DFT results

| Formula | Case | Theory | Remark | Energy of segregation from the same kind of site in bulk CoSi2 to the most stable site (negative if bound) [eV] |
|---|---|---|---|---|
| Al substituting for Co at the Σ9 (221)[1-10] symmetric tilt grain boundary of fluorite CoSi2 | 0.79 solute atoms per nm² | r2SCAN meta-GGA | not checked against measurements | -0.81 |